First-principles data

[r²SCAN+rVV10] Sc3FeO (Pm-3m), -1.5% biaxial strain in the (111) plane: electronic density of states near the Fermi level (within about 0.2 eV) = 0.900 states/eV per atom, spin polarisation of the electronic states near the Fermi level = 39.16 %, maximum local spin moment = 2.824 μ_B, strain energy per atom = 5.033 meV per atom, mean in-plane stress σ∥ (positive = tensile) = -3.502 GPa
[PBEsol] tetragonal Cs₂CaCl₂I₂ (I4/mmm, tetragonal), uniaxially strained by +3% along [100], zero transverse strain: static dielectric constant ε0 = 7.3
[PBEsol] orthorhombic lead copper sulfide Pb₂CuS₃ (Immm, orthorhombic): formation energy = -0.36 eV atom⁻¹
[PBEsol] triclinic AlPS₃Se (P1, triclinic), biaxially strained by +0.8% in the (001) plane (remark: without LO-TO splitting): top zone-centre optical mode = 533 cm^-1
[HSE06] cubic intermetallic VRh (Pm3̄m, cubic) (remark: doubtful: the cell is unstable against strain in DFT): bulk modulus K = 184 GPa
[LDA] tetragonal intermetallic Co₄Rh (I4/m, tetragonal), biaxially strained by +2% in the (001) plane: net spin moment = 1.47 Bohr magnetons per atom
[MS1] cubic intermetallic ScTiCo₄ (F4̄3m, cubic): mean atomic volume = 12.4 A^3/atom
[HSE06] triclinic Cd₂SnSiAsSb₃ (P1, triclinic): electron band mass = 0.04 m0
[HSE06] tetragonal intermetallic MgV₂Ga₄ (I4/mmm, tetragonal): bulk modulus K = 120 GPa
[HSE12] Bi-I, biaxially strained by +1.6% in the (112̄0) plane (remark: without LO-TO splitting): top zone-centre optical mode = 121 cm^-1 [measured: unstrained Bi (rhombohedral, R-3m): highest zone-centre phonon = 90 cm⁻¹ (single crystal, 300 K, Raman scattering)]
[rSCAN] cubic Pd (Fm3̄m, cubic), ε_[111] = -1.6%, uniaxial: electronic density of states near the Fermi level (within about 0.2 eV) = 2.120 states/eV per atom, ⟨vF⟩ = 2.973 10⁵ m/s, Drude plasma energy ħω_p averaged over directions = 7.394 eV, Drude plasma frequency for light polarized in the basal plane = 7.243 eV, c-axis unscreened plasma energy = 7.687 eV, orientationally averaged ρλ figure of merit = 4.348 10⁻¹⁶ Ω m² [measured: unstrained Pd (Fm-3m): plasma energy = 5.5 eV, plasma energy = 6.5 eV (crystalline, Drude range up to 0.16 eV, damping 0.16 eV, optical)]
[LDA] orthorhombic cesium tantalum oxide CsTaO₃ (Cmmm, orthorhombic): electron band mass = 0.45 m0